compound	space group	system	method	result
Ga2InSb3	I-4m2	1 GPa	r²SCAN	lowest zone-center optical phonon frequency (negative if imaginary) 51.44 cm^-1; κ_l,avg (300 K) 14.52 W m-1 K-1; lattice contribution to the thermal conductivity normal to the c axis at room temperature 15.89 W m-1 K-1; average lattice thermal conductivity of the isotopically pure crystal at room temperature 14.70 W m-1 K-1
MgO6V2	C2/m	-	r²SCAN	lowest zone-center optical phonon frequency (negative if imaginary) 107.0 cm^-1; relative permittivity ε_r (electronic contribution, averaged over directions) 3.885; static refractive index n(0) averaged over directions 1.971